Calculated properties

With PET-OMAD-S (machine-learned potential), we obtain for BGaP2 [Cm] a formation energy from the elements of -0.2 eV per atom. With DFT (PBEsol), we obtain for MgZn4Se2STe2 [Cm] a formation energy from the elements of -0.7 eV per atom. Calculations on C2Nb2Zr [Immm] with PET-MAD-S 1.6 (machine-learned potential) yield a formation energy from the elements of -0.8 eV per atom. With r²SCAN-L, we obtain for C6MoSi4Ti [Pmm2] a formation energy from the elements of -0.1 eV per atom. With PET-OMat-S (machine-learned potential), we obtain for Hg2Pb3Se3Te2 [Cm] a formation energy from the elements of -0.3 eV per atom. Calculations on CaLaPd2Sb2 [P-3m1] with DFT (r2SCAN) yield a formation energy from the elements of -1.1 eV per atom. With DFT (r2SCAN), we obtain for AuCNS [R3m] a formation energy from the elements of 0.4 eV per atom. With DFT (r2SCAN), we obtain for Li2ScSe4Y [P2/m] a formation energy from the elements of -1.9 eV per atom.